skutterudite iridium triarsenide, Si_As by r2SCAN with HSE06 band edges -> acceptor ionization energy (0/-1) 0.00 eV, (0/-1) thermodynamic transition level below the conduction band edge 0.75 eV
monoclinic SrSeO3 (strontium selenite) (space group P2_1/c), La_Sr by r2SCAN+rVV10 with HSE06 band edges -> (+1/-1) thermodynamic transition level above the valence band edge 3.64 eV, (+1/-1) thermodynamic transition level below the conduction band edge 2.24 eV, (-1/-3) thermodynamic transition level above the valence band edge 4.08 eV, (-1/-3) thermodynamic transition level below the conduction band edge 1.80 eV
cubic ordered Mg0.25Hg0.75Te (space group P-43m), V_Te, in the growth that favours it most by r2SCAN+rVV10 with HSE06 band edges (remark: further charges may be stable) -> formation energy ΔEf with the Fermi level at the center of the bandgap 1.36 eV
monoclinic NbVO4(010) (space group C2/m), half a plane of NbVO4 termination above NbVO4 by r2SCAN+U -> surface energy 1.00 J m-2